Computed values

1. YPO4 in P-62m: DD-r2SCANH with spin-orbit coupling smallest vertical gap relative to the band gap E_g, both from DD-r2SCANH 0.00 eV
2. Lu2Si2O7 in C2/m: DD-r2SCANH with spin-orbit coupling smallest vertical gap relative to the band gap E_g, both from DD-r2SCANH 0.00 eV
3. tetragonal LiBaNbTe4 in I-4, tetragonal: DD-r2SCANH with spin-orbit coupling smallest vertical gap relative to the band gap E_g, both from DD-r2SCANH 0.00 eV
4. tetragonal GeS2 in I-42d, tetragonal: DD-r2SCANH with spin-orbit coupling smallest vertical gap relative to the band gap E_g, both from DD-r2SCANH 0.10 eV
5. NaNbO3 in I41: DD-r2SCANH with spin-orbit coupling smallest vertical gap relative to the band gap E_g, both from DD-r2SCANH 0.05 eV
6. beta-quartz-type AlPO4: DD-r2SCANH smallest vertical gap relative to the band gap E_g, both from DD-r2SCANH 0.02 eV
7. perovskite BaZrS3: DD-r2SCANH with spin-orbit coupling smallest vertical gap relative to the band gap E_g, both from DD-r2SCANH 0.00 eV
8. monoclinic SbAsTe2Se in C2/m, monoclinic: DD-r2SCANH with spin-orbit coupling smallest vertical gap relative to the band gap E_g, both from DD-r2SCANH 0.17 eV
9. orthorhombic K2SnTe3 in Cmce, orthorhombic: DD-r2SCANH with spin-orbit coupling smallest vertical gap relative to the band gap E_g, both from DD-r2SCANH 0.00 eV
10. tetragonal Al2O3 in I4/m, tetragonal: DD-r2SCANH smallest vertical gap relative to the band gap E_g, both from DD-r2SCANH 0.05 eV
11. Sn2B2O7 in C2/m: DD-r2SCANH with spin-orbit coupling smallest vertical gap relative to the band gap E_g, both from DD-r2SCANH 0.13 eV
12. SrO in P6222: DD-r2SCANH with spin-orbit coupling smallest vertical gap relative to the band gap E_g, both from DD-r2SCANH 0.00 eV
13. triclinic Cs10Rb2TiPb5Sn3S4 in P1, triclinic: DD-r2SCANH with spin-orbit coupling smallest vertical gap relative to the band gap E_g, both from DD-r2SCANH 0.12 eV
14. triclinic Cs10CrAs14O4I2 in P1, triclinic: DD-r2SCANH with spin-orbit coupling smallest vertical gap relative to the band gap E_g, both from DD-r2SCANH 0.00 eV
15. orthorhombic BaC2 in Cmcm, orthorhombic: DD-r2SCANH with spin-orbit coupling smallest vertical gap relative to the band gap E_g, both from DD-r2SCANH 0.33 eV
16. Ca2Bi2O2Se3 in C2/m: DD-r2SCANH with spin-orbit coupling smallest vertical gap relative to the band gap E_g, both from DD-r2SCANH 0.08 eV
17. cubic Al3P3N8 in P4332, cubic: DD-r2SCANH smallest vertical gap relative to the band gap E_g, both from DD-r2SCANH 0.00 eV
18. Sr2Sc2O5 in C2/m: DD-r2SCANH with spin-orbit coupling smallest vertical gap relative to the band gap E_g, both from DD-r2SCANH 0.02 eV
19. tetragonal KGaSe2 in I-4m2, tetragonal: DD-r2SCANH with spin-orbit coupling smallest vertical gap relative to the band gap E_g, both from DD-r2SCANH 0.13 eV
20. tetragonal Ag2Se in P4/nmm, tetragonal: DD-r2SCANH with spin-orbit coupling smallest vertical gap relative to the band gap E_g, both from DD-r2SCANH 0.92 eV
21. orthorhombic LaMgGaTe4 in Ama2, orthorhombic: DD-r2SCANH with spin-orbit coupling smallest vertical gap relative to the band gap E_g, both from DD-r2SCANH 0.23 eV
22. monoclinic RbCaVO4 in P21/m, monoclinic: DD-r2SCANH with spin-orbit coupling smallest vertical gap relative to the band gap E_g, both from DD-r2SCANH 0.00 eV
23. orthorhombic CaNbO2N in Pmc21, orthorhombic: DD-r2SCANH with spin-orbit coupling smallest vertical gap relative to the band gap E_g, both from DD-r2SCANH 0.00 eV
24. tetragonal ZnAl2S4 in I-4, tetragonal: DD-r2SCANH with spin-orbit coupling smallest vertical gap relative to the band gap E_g, both from DD-r2SCANH 0.03 eV